First-principles data

RPBE run on C diffusion along the Σ13 (31-40)[0001] symmetric tilt grain boundary in hcp Ru (remark: the same calculation in r2SCAN missed its lab check) finished: relative energy of substitutional C, referenced to the most stable C state there = 0.92 eV, relative energy of interstitial C, referenced to the most stable C state there = 0.00 eV
RPBE run on C diffusion along the Σ3 (112)[1-10] symmetric tilt grain boundary in fcc Cu (remark: the same calculation in r2SCAN missed its lab check) finished: relative energy of substitutional C, referenced to the most stable C state there = 0.78 eV, relative energy of interstitial C, referenced to the most stable C state there = 0.00 eV